Simulation summary

Compound, Symmetry, System, Functional, Remark, Result
Y₂Co₂Zn, Immm, -, N12, -, density of states within about 0.2 eV of the Fermi level 0.701 states/eV per atom
ordered Hf₀.₅Zr₀.₅Ag, P4mm, "(110) surface plane, 9.7 Å film", WC, -, density of states within about 0.2 eV of the Fermi level 0.740 states/eV per atom
CaZnIn₄, Cmcm, "(110) surface plane, 13.0 Å film", DFT-LDA, doubtful, density of states within about 0.2 eV of the Fermi level 0.390 states/eV per atom
Au₂Cu₃In, P6̄2m, "(101̄0) surface plane, 4.2 Å film", HSE, doubtful, density of states within about 0.2 eV of the Fermi level 0.188 states/eV per atom
TiNb, -, "(110)-oriented film, about 14 Å thick, with Fe for the outermost Nb", DFT-LDA, -, density of states within about 0.2 eV of the Fermi level 1.655 states/eV per atom; spin polarisation near the Fermi level -5.85 %; largest spin moment on one atom 0.878 μB
Au₃In₄Sb₂, Immm, -, HSE, doubtful, density of states within about 0.2 eV of the Fermi level 0.241 states/eV per atom
La₄AsTe₃, R3̄m, "(101̄0) surface plane, 5.1 Å film", HSE, -, density of states within about 0.2 eV of the Fermi level 0.362 states/eV per atom
ScHfTe₄, P2/m, "freestanding sheet, 2 layers", rVV10, -, density of states within about 0.2 eV of the Fermi level 0.425 states/eV per atom
Au4Ag5, I4/mmm, -, DFT-LDA, -, density of states within about 0.2 eV of the Fermi level 0.273 states/eV per atom
MgTm, Pm3̄m, "(110) surface plane, 5.4 Å film", rev-vdW-DF2+U, -, density of states within about 0.2 eV of the Fermi level 0.782 states/eV per atom; spin polarisation near the Fermi level -8.73 %; largest spin moment on one atom 1.024 μB
CaTaIr, P4/nmm, "(100) surface plane, 6.7 Å film", BEEF-vdW, -, density of states within about 0.2 eV of the Fermi level 1.284 states/eV per atom
Ti₅MoRu₄, P4/mmm, -, HSE, -, density of states within about 0.2 eV of the Fermi level 0.365 states/eV per atom
Pt₄Si, P4/nmm, -, r²SCAN+D3(BJ), doubtful, density of states within about 0.2 eV of the Fermi level 0.523 states/eV per atom
Ti3MoCo2Si3, Amm2, "(010) surface, 10.7 Å film", r²SCAN, -, density of states within about 0.2 eV of the Fermi level 0.725 states/eV per atom
Ti₂ZnO, Cmcm, "(110) surface plane, 8.7 Å film", GGA-PBEsol, -, density of states within about 0.2 eV of the Fermi level 0.720 states/eV per atom
Sc₄TiIn₅, P4/mmm, "(110) surface plane, 4.4 Å film", GGA-PBEsol, -, density of states within about 0.2 eV of the Fermi level 0.918 states/eV per atom; spin polarisation near the Fermi level 10.77 %; largest spin moment on one atom 0.935 μB
SrMgPd2, R-3m, "(11-20) surface, 6.8 Å film", DFT-LDA, -, density of states within about 0.2 eV of the Fermi level 0.521 states/eV per atom
Sr2Rh3Sb4, Fmmm, "(001) surface, 6.6 Å film", HSE, -, density of states within about 0.2 eV of the Fermi level 0.518 states/eV per atom
NbAsSe5, P21/m, "sheet, 2 layers", r²SCAN+D3(BJ), doubtful, density of states within about 0.2 eV of the Fermi level 0.327 states/eV per atom
CaSc₄Zn₅, P4/mmm, "(101) surface plane, 9.9 Å film", HISS, -, density of states within about 0.2 eV of the Fermi level 0.557 states/eV per atom
Mo₄InGeC₂, P6̄m2, -, HSE, -, density of states within about 0.2 eV of the Fermi level 0.436 states/eV per atom
MnIr₂Al₄, -, "(0001)-oriented film, about 13 Å thick (on the ordered crystal's own axes)", HSE, -, density of states within about 0.2 eV of the Fermi level 0.310 states/eV per atom; spin polarisation near the Fermi level -44.61 %; largest spin moment on one atom 3.869 μB
TiNiAl₂, Cmcm, "(001) surface plane, 15.6 Å film", r²SCAN, -, density of states within about 0.2 eV of the Fermi level 0.660 states/eV per atom
UBC, Cmcm, "(100) surface, 3.6 Å film", SG4, -, density of states within about 0.2 eV of the Fermi level 1.690 states/eV per atom